First-principles data

Mo segregated to the Σ11 (113)[1-10] symmetric tilt GB in face-centred cubic Cu, 1.18 at/nm² of solute by GGA-PBEsol (remark: the same calculation in r2SCAN missed its lab check) → lowest segregation energy E_seg,min with respect to the most stable solute site in bulk Cu (negative if bound) -0.20 eV